First-principles data

hcp Co in P63/mmc, v_Co center, lowest-energy state along the hop path by DFT (PBEsol) => total magnetization change on defect formation -1.0 μB